DFT results

PbPaCl₆ (C2/m) was studied in r²SCAN+rVV10, where its volume equals 31.2 Å³ per atom. Within r²SCAN+rVV10, Na₃BiSc₂Te₆ (C2/m) is found to have a volume of 29.8 Å³ per atom. Within r²SCAN+rVV10, Pb₆PoS₅ (C2/m) is found to have a volume of 27.9 Å³ per atom. Within r²SCAN+U, Cs₂UW₃O₁₂ (P2/m) is found to have a volume of 16.4 Å³ per atom. Within r²SCAN+rVV10, Rb2Hg2PdBr4Cl4 (C2/m) is found to have a volume of 28.7 Å³ per atom. BaRhZnIn2 (P4/mmm) was studied in r²SCAN, where its volume equals 26.2 Å³ per atom. Within r²SCAN, Lu5Ir4Ge10 (P4/mbm) is found to have a volume of 18.5 Å³ per atom. Ca₃NbO₆ (P2₁/c) was studied in r²SCAN, where its volume equals 13.3 Å³ per atom. IrCu₂Zn (I4̄m2) was studied in r²SCAN, where its volume equals 12.7 Å³ per atom. Y₂MnTe₄ (Fd3̄m) was studied in r²SCAN+rVV10, where its volume equals 34.0 Å³ per atom. PtGaSi (F4̄3m) was studied in r²SCAN, where its volume equals 16.6 Å³ per atom. C13H19NO3 (P21) was studied in r²SCAN+rVV10, where its volume equals 8.0 Å³ per atom. U₃B₂C₄ (Immm) was studied in r²SCAN, where its volume equals 12.2 Å³ per atom. Within r²SCAN+rVV10, Na₈Bi₂Se (Immm) is found to have a volume of 27.4 Å³ per atom. SrAg2ThBr8 (P-1) was studied in r²SCAN+rVV10, where its volume equals 32.6 Å³ per atom. Sc₂Zr₃Ge₄ (P2₁/c) was studied in r²SCAN, where its volume equals 19.7 Å³ per atom. Within r²SCAN, Sr₃WO₅Cl₂ (Cmcm) is found to have a volume of 18.5 Å³ per atom. Within r²SCAN+rVV10, CSO₃ClF₃ (P2₁/c) is found to have a volume of 14.4 Å³ per atom. Ta₂Co₅AlB₂ (P4/mbm) was studied in r²SCAN, where its volume equals 10.9 Å³ per atom. Within r²SCAN+rVV10, K₂MgZr₂S₆ (C2/m) is found to have a volume of 24.5 Å³ per atom. Within r²SCAN, Ca2MgAu2In3 (Cm) is found to have a volume of 23.6 Å³ per atom. Within r²SCAN+U, Cs₂TlCoF₆ (Immm) is found to have a volume of 19.2 Å³ per atom. Within r²SCAN, Li₂CuPtO₄ (P2/m) is found to have a volume of 9.7 Å³ per atom. Co₃Rh₅ (Cmmm) was studied in r²SCAN, where its volume equals 13.0 Å³ per atom.